First-principles data

We ran GGA-PBEsol on Ta₄CrC₄ (I4/m) and found that its ΔH_f is -0.56 eV per atom.
We ran PET-OMat-S (machine-learned potential) on SnSi₈C (R3m) and found that its ΔH_f is 0.28 eV per atom.
When TlGaSeTe (P6̄m2) is calculated with HSE06+D3(BJ) (remark: doubtful: it includes the strain energy of another functional's geometry), the ΔH_f is -0.26 eV per atom.
When Cs₂CuH₄ (I4/mmm) is calculated with GGA-PBEsol, the ΔH_f is -0.04 eV per atom.
In experiments on BaCrO4 (Pnma), the formation enthalpy is -1446 kJ/mol (298 K). When barium chromate (I4₁/a) is calculated with GGA-PBEsol, the ΔH_f is -2.47 eV per atom.
We ran r²SCAN on Mo5Ag3 (C2/m) and found that its ΔH_f is 0.55 eV per atom.
We ran SevenNet-0 (machine-learned potential) on TiMoCu₄Ag₂ (P4̄m2) and found that its ΔH_f is 0.18 eV per atom.
When rosiaite-type lead metaantimonate is calculated with rMS-RPBEl (remark: doubtful: it includes the strain energy of another functional's geometry), the ΔH_f is -1.27 eV per atom.
When La2Al3LuO9 (P3m1) is calculated with r²SCAN, the ΔH_f is -2.99 eV per atom.
We ran r²SCAN on Co₂PdSiO₄ (Fmm2) and found that its ΔH_f is -1.48 eV per atom.
When Bi₂GaSbTe₆ (Pm) is calculated with r²SCAN+rVV10, the ΔH_f is -0.20 eV per atom.
When Zr3NbCN3 (Amm2) is calculated with PET-OMat-S (machine-learned potential), the ΔH_f is -1.43 eV per atom.
When Ir₄Rh₄Zn₄Al₃Ge (P4̄2m) is calculated with r²SCAN, the ΔH_f is -0.70 eV per atom.
When Ag₂MgI₄ (Cmmm) is calculated with vdW-DF2, the ΔH_f is -1.03 eV per atom.
When BaZn₂Bi₂ (P3̄m1) is calculated with vdW-DF-cx (remark: doubtful: it includes the strain energy of another functional's geometry), the ΔH_f is -0.37 eV per atom.
We ran DFT-LDA on La₂AsSe (Fmmm) (remark: doubtful: it includes the strain energy of another functional's geometry) and found that its ΔH_f is -1.82 eV per atom.